Simulation summary

According to PBEsol on HSE06 geometries, v_{Ga}-Zn_{Ga} in GaN (charge -1, spin 3/2, about C1 symmetry, nucleus: Ga with 4 N at 1.90 to 1.97 Å, 1.9 Å from the atom with the most spin) has a quadrupole coupling eQVzz/h of ⁶⁹Ga of 13.8 MHz and a net spin on the atom (in its Voronoi cell) of 0.001 electrons. At the DD-PBE0 on HSE06 geometries level, Zn_{Ga}-Fe_{Ga} in β-Ga₂O₃ (C2/m) (charge +1, spin 3/2, on the Ga site with 4 O at a mean 1.84 Å and the Ga site with 6 O at a mean 2.00 Å, about C1 symmetry, nucleus: Ga with 6 O at 1.91 to 2.11 Å, 3.09 Å from the atom with the most spin) (remark: the ground state is unsure) shows a quadrupole coupling eQVzz/h of ⁶⁹Ga of 20.1 MHz and a net spin on the atom (in its Voronoi cell) of 0.003 electrons.